With RPBE, we obtain for Sn/Pd(100) (single adatom) (remark: the same calculation in r2SCAN+rVV10 missed its lab check on barriers; the slab's magnetism may be an artefact) a lowest hopping diffusion barrier of 0.794 eV.
With PBEsol, we obtain for a single W adatom on Cu(111) with Ge in a quarter of its top layer (remark: not checked against measurements; the adatom is metastable, as it's lower once it enters or rearranges the surface; functionals disagree on its spin; the added element's arrangement is assumed) a lowest hopping diffusion barrier of 0.079 eV and a surface exchange barrier of 0.082 eV.
With RPBE, we obtain for an individual Al adatom on W(110) at +1.5% (tensile) in-plane biaxial strain (remark: not checked against measurements) a lowest hopping diffusion barrier of 0.537 eV.
Calculations on an individual Pt adatom on Ru(0001) at +1.5% (tensile) in-plane biaxial strain with r²SCAN+rVV10 (remark: not checked against measurements) yield a lowest hopping diffusion barrier of 0.375 eV.
Calculations on a Fe adatom on bare AlN(10-10) with rev-vdW-DF2 (remark: the same calculation in r2SCAN+rVV10 missed its lab check on barriers) yield a lowest hopping diffusion barrier of 0.211 eV and an E<sub>a</sub> for hopping along the second-fastest diffusion direction of 1.220 eV.
With r²SCAN+rVV10, we obtain for a Bi adatom on bare ZrN(100) (remark: this method missed its lab check on barriers; the program warned about an electronic state) a lowest hopping diffusion barrier of 0.690 eV.
With r²SCAN+rVV10, we obtain for one Co adatom on Co(0001) with substitutional Ga at x = 0.25 in the first atomic layer (remark: not checked against measurements; the added element's arrangement is assumed) a lowest hopping diffusion barrier of 0.506 eV.
With r²SCAN+rVV10, we obtain for a Cr adatom on bare MgO(100) (remark: this method missed its lab check on barriers) a lowest hopping diffusion barrier of 0.221 eV.
With r²SCAN+rVV10, we obtain for Pt single adatom on one-layer WSe<sub>2</sub>, 3% biaxial stretch (remark: this method missed its lab check on barriers) a lowest hopping diffusion barrier of 0.780 eV.
With RPBE, we obtain for a single Pt adatom on Zr(0001) (remark: the same calculation in r2SCAN+rVV10 missed its lab check on barriers; the program warned about an electronic state; the slab's magnetism may be an artefact) a lowest hopping diffusion barrier of 0.285 eV.
With PBEsol, we obtain for a single Mg adatom on Ir(100) (remark: the same calculation in r2SCAN+rVV10 missed its lab check on barriers) a lowest hopping diffusion barrier of 0.630 eV.
Calculations on a single Sn adatom on the bare W termination of WC(0001) with r²SCAN+rVV10 (remark: this method missed its lab check on barriers) yield a lowest hopping diffusion barrier of 0.179 eV.
With r²SCAN+rVV10, we obtain for a single S adatom on Ag(100) (remark: this method missed its lab check on barriers) a lowest hopping diffusion barrier of 0.831 eV.
With PBEsol, we obtain for a single Y adatom on Al(111) (remark: the same calculation in r2SCAN+rVV10 missed its lab check on barriers) a lowest hopping diffusion barrier of 0.152 eV.
Calculations on a single Ni adatom on Rh(111) with r²SCAN+rVV10 (remark: this method missed its lab check on barriers; the slab's magnetism may be an artefact) yield a lowest hopping diffusion barrier of 0.187 eV.
Calculations on Pt/Ta(100) (single adatom) with r²SCAN+rVV10 (remark: this method missed its lab check on barriers) yield a lowest hopping diffusion barrier of 1.455 eV and a surface exchange barrier of 2.015 eV.
Calculations on the Mo adatom on pseudomorphic 2 ML Ru/Pt(111) with r²SCAN+rVV10 (remark: not checked against measurements; the program warned about an electronic state; the added element's arrangement is assumed) yield a lowest hopping diffusion barrier of 0.657 eV.
Calculations on a single Ni adatom on bare CoSi2(111), ending in a Si-Co-Si trilayer with r²SCAN+rVV10 (remark: this method missed its lab check on barriers) yield a lowest hopping diffusion barrier of 1.882 eV.
Calculations on Na/Zn(0001) (single adatom) with RPBE (remark: the same calculation in r2SCAN+rVV10 missed its lab check on barriers; a barrier under about 0.01 eV isn't resolved) yield a lowest hopping diffusion barrier of 0.000 eV.
With rev-vdW-DF2, we obtain for an isolated Au adatom on TiN(111) with F adsorbed at full coverage on the would-be N sites of the next layer (remark: the same calculation in r2SCAN+rVV10 missed its lab check on barriers; the adatom is metastable, as it's lower once it enters or rearranges the surface; an idealized termination) a lowest hopping diffusion barrier of 0.212 eV.
With RPBE, we obtain for an individual W adatom on Au(111) at +1.5% (tensile) in-plane biaxial strain (remark: not checked against measurements; the adatom is metastable, as it's lower once it enters or rearranges the surface) a lowest hopping diffusion barrier of 0.103 eV and a surface exchange barrier of 0.078 eV.
Calculations on a single Mo atom adsorbed on the pristine β-Si<sub>3</sub>N<sub>4</sub>(0001) surface with PBEsol (remark: the same calculation in r2SCAN+rVV10 missed its lab check on barriers; the surface is metastable, as it has a lower form) yield a lowest hopping diffusion barrier of 3.061 eV.
With PBEsol, we obtain for In/wurtzite ZnO(10-10) (single adatom, bare surface) (remark: the same calculation in r2SCAN+rVV10 missed its lab check on barriers) a lowest hopping diffusion barrier of 0.332 eV and an E<sub>a</sub> for hopping along the second-fastest diffusion direction of 1.099 eV.
Calculations on a single Ag adatom on Mo(100) with RPBE (remark: the same calculation in r2SCAN+rVV10 missed its lab check on barriers) yield a lowest hopping diffusion barrier of 0.360 eV and an E<sub>a</sub> for hopping along the second-fastest diffusion direction of 0.361 eV.